Computed values

Crystal & Symmetry & System & Method & Remark & Heat of solution ΔH$_{sol}$ from the pure element [eV] \\
\hline
P$_{4}$Rh$_{6}$Sc & P$\bar{6}$, #174 & hafnium dissolved at low concentration & r2SCAN & it replaces Sc; with a chemical potential of -2.75 eV for the replaced atom & -1.92 \\
tantalum monoboride (TaB) & Cmcm, #63 & zinc dissolved at low concentration & r2SCAN & it replaces B; with a chemical potential of -1.6 eV for the replaced atom & 1.43 \\
hexagonal pentatitanium trisilicide & - & vanadium dissolved at low concentration & r2SCAN & it replaces Ti; with a chemical potential of -0.71 eV for the replaced atom & -0.67 \\
NbN & Fm-3m & dilute Si solute & r2SCAN & it replaces Nb; with a chemical potential of -0.69 eV for the replaced atom & 0.58 \\